* aqueous cleavage of the Sn-O bond of Sn(OH)3-OGa(OH)2(H2O) (a cluster model of an oxide of In, Ga, Zn or Sn, such as IGZO or ITO) by water, hydrolysis in pure water, 3 additional explicit water molecules: ωB97M-V/SMD//B3LYP-D4 (remark: this method missed its lab check; the change with temperature is unreliable; the metal has fewer neighbors than in many solids, so may react far more easily than its film; the metal may hold too few waters; ωB97M-V's barriers on metals are below measured ones; forms with a further bridge, which can be much lower, were left out) ΔG‡ at 80 °C (maximum rise in G from the reactants or any prior minimum) 46.6 kJ/mol, base-10 logarithm of the per-bond Eyring rate (s⁻¹) in neat water at 80 °C 6.0, ΔG‡ at 160 °C (maximum rise in G from the reactants or any prior minimum) 48.1 kJ/mol, base-10 logarithm of the per-bond Eyring rate (s⁻¹) in neat water at 160 °C 7.2
* R-type H-MoTe2 homobilayer undergoing interlayer translation from AbA BcB to AbA CaC registry, under +4% biaxial strain, stacking listed bottom to top, anions in uppercase: DFT (LDA) (remark: not checked against measurements) shear domain wall energy (Frenkel-Kontorova model) 0.998 eV/nm, formation energy of a tensile domain wall within the FK model 1.620 eV/nm, tensile domain wall width (Frenkel-Kontorova model) 3.98 nm
* gaseous SiFBr, name: bromofluorosilylene: ωB97X-D3(BJ) Si–F distance 1.606 angstrom, Si–Br distance 2.242 angstrom, Br-Si-F bond angle 100 deg
* gas-phase ligand-exchange reaction NbCl5 + BH3 → NbHCl4 + BH2Cl: ωB97M-V//ωB97X-D3(BJ) (remark: not checked against measurements) ΔH_rxn at 298 K -5.2 kJ/mol, free enthalpy of reaction ΔrG at 100 °C and 1 bar -16.0 kJ/mol, free enthalpy of reaction ΔrG at 200 °C and 1 bar -18.9 kJ/mol, free enthalpy of reaction ΔrG at 300 °C and 1 bar -21.9 kJ/mol, free enthalpy of reaction ΔrG at 400 °C and 1 bar -24.8 kJ/mol
* one Sb atom on free-standing monolayer 1H-MoS2 with two neighbouring S vacancies in the upper face, where it lands from above: r2SCAN+rVV10 Sb Bader charge 0.13 e, Hirshfeld atomic spin moment, Sb 0.18 Bohr magnetons, spin moment of the whole cell (N↑ − N↓) 1 Bohr magnetons, shortest Sb-Mo distance 2.72 angstrom
* reaction 3 IrCp(CO)2(g) + 10 SiH2I2(g) → Ir3Si5(s) + 3 CpH(g) + 5 SiI4(g) + 6 CO(g) + 17/2 H2(g): ωB97M-V with measured sublimation enthalpies and rev-vdW-DF2's formation energy of the solid (remark: this method missed its lab check) ΔHr at 298 K -3.13 eV
* first transition state in the aqueous cleavage of the Si-O bond of SiH-O at a corner of the cage Si4O6, whose other corners bear H (a cluster model of hydrogen silsesquioxane) by acid hydrolysis with H3O⁺, 3 further explicit waters, etchant at 1 mol/L, associative path; at this point: Si-O forms: ωB97M-V/SMD//B3LYP-D4 Si-O Wiberg bond order (bond to the leaving group) 0.69, IAO net charge q(Si) of the central atom 1.61 e, net atomic charge of the leaving O from IAO population analysis -1.01 e, Si-O WBO (bond being formed) 0.15
* reduced-density amorphous InGaZnO4 (ρ = 5.24 g cm⁻³), Zn atom (neighbours O at 1.83, 1.91 and 2.08 Å; nearest metal Ga at 2.68 Å; 2.15 Å from the defect) at an O vacancy (charge +1; the missing O was bonded to 2 Ga and 2 Zn; nearest metals Ga at 1.7 Å, Zn at 2.1 Å, Zn at 2.3 Å, Ga at 2.6 Å and Zn at 3.5 Å): HSE06 on r2SCAN geometries (remark: not checked against measurements; a learned potential made the glass; the structure isn't a minimum in HSE06; the isotropic part lacks core polarization; this form is never the stable one in HSE06) Fermi contact term a_iso for ⁶⁷Zn 37.9 MHz, ⁶⁷Zn HFC tensor principal value of least magnitude 31.8 MHz, intermediate-magnitude principal component of the zinc-67 hyperfine interaction 35.0 MHz, ⁶⁷Zn HFC tensor principal value of greatest magnitude 46.8 MHz
* a-SiO2 (4.1 OH/nm²), Si atom (in a molecule with no bond to the surface; bonded to 3 O and C) of intact adsorbed SiPh(OMe)3, coverage 0.69 × 10¹⁴ cm⁻²: r2SCAN ΔSCF on r2SCAN+rVV10 geometries (remark: its lab check passed, but had no case like this; one small patch, and a learned potential made the glass; the surface is metastable, as it has a lower form) Si 2p3/2 BE (vs. E_vac of the adsorbate-free surface, one-point calibration to experiment) 107.52 eV, ΔBE(Si 2p3/2) vs. the substrate peak -1.34 eV, initial-state component of the Si 2p3/2 binding energy shift with respect to the substrate line -1.17 eV, final-state contribution to the Si 2p3/2 core-level shift relative to the substrate peak -0.17 eV
* interstitial H near the interface of Al2O3 on As-terminated In0.5Ga0.5As(001), Al2O3/In0.5Ga0.5As(001) interface 2, lower As-terminated In0.5Ga0.5As face, 1.6 Å away on the In0.5Ga0.5As side, coordinated by 1 As (q = +1) or 1 As (q = -1): HISS (remark: one site in one model; not converged with the cell's size; the same calculation in HSE06 missed its lab check) effective correlation energy U (negative for negative-U behavior), charge state 0 -0.11 eV
* Cp(ads) → cyclo[CCHCHCHCH](ads) + H(ads) on the Al-terminated (110) surface of Al3Ti: harmonic transition-state theory on RPBE//rev-vdW-DF2 log10(kf/s⁻¹) at 200 °C 1.5, log10(kf/s⁻¹) at 300 °C 3.4, log10(kf/s⁻¹) at 400 °C 4.8, log10 of the reverse rate coefficient in s⁻¹ per surface site at 300 °C, for unit coverages of the reacting species 8.7
* pseudomorphic rhodium on molybdenum (110): DFT-PBEsol (remark: the same calculation in r2SCAN+rVV10 missed its lab check on wetting) film growth energy per atom for ML 1 with unstrained bulk metal as the reference (negative sign = wetting) -0.57 eV, formation energy per atom of monolayer 2 relative to the unstrained bulk metal 0.51 eV, formation energy per atom of monolayer 3 relative to the unstrained bulk metal 0.19 eV, areal energy cost of depositing the first monolayer from the bulk metal (negative if favorable) -1.31 J/m^2, energy released per atom on forming the first monolayer from free gas-phase atoms (positive if exothermic) 7.24 eV, energy change per atom on swapping the first monolayer with the substrate's outermost layer 0.61 eV
* wurtzite-structure Al0.75Sc0.25N with 8.33% of its cation sites occupied by Y, (0001) film, in-plane biaxial strain -2%, a single quasi-random Al32Sc12Y4N48 configuration, best (lowest) unconstrained path found for reversing P in 48 f.u.: DFT-r2SCAN (remark: not checked against measurements) ferroelectric switching barrier 65.1 meV per formula unit
* a C vacancy near the interface of SiO2 on 4H-SiC(11-20), 3.8 Å into the 4H-SiC from interface 2, at a site bonded to 4 Si: TASK (remark: one site in one model; a metastable level in HSE06; includes a wider rearrangement of the stack; the carrier is trapped on other atoms nearby; the same calculation in HSE06 missed its lab check) Fermi level above the 4H-SiC VBM at which charge states -1 and -2 have equal formation energy 2.17 eV
* a-HfO2 (6.7 OH/nm²), reaction [C5H13O2Si]* + Hf(NEtMe)4 → NEtMe* + [C5H13O2Si]Hf(NEtMe)3* (Hf(NEtMe)4 = tetrakis(ethylmethylamido)hafnium) at a full inhibitor layer of trimethoxy(propyl)silane (bound by Si(nPr)(OMe)3 + H* → SiC5H13O2* + CH4O; 2.5 per nm²), A = 1.19 nm², P = 10 Pa: transition-state theory on ωB97M-V//r2SCAN+rVV10 (remark: not checked against measurements; from a constrained structure, not a true saddle; one patch of a glass that a learned potential made; with estimated vibrations) Arrhenius activation energy of the reaction from the adsorbed state at 250 °C 2.24 eV, log10 of the rate constant from the adsorbed state in s⁻¹ at 250 °C -12.2, log10 of the reactive uptake coefficient at 250 °C -25.6
* gaseous NFCl2⁺, doublet, cation of: dichlorofluoroamine: ωB97X-D3(BJ) N–F distance 1.316 angstrom, N–Cl interatomic distance (central atom to ligand) 1.626 angstrom, angle Cl-N-Cl 125 deg, Cl-N-F bond angle 116 deg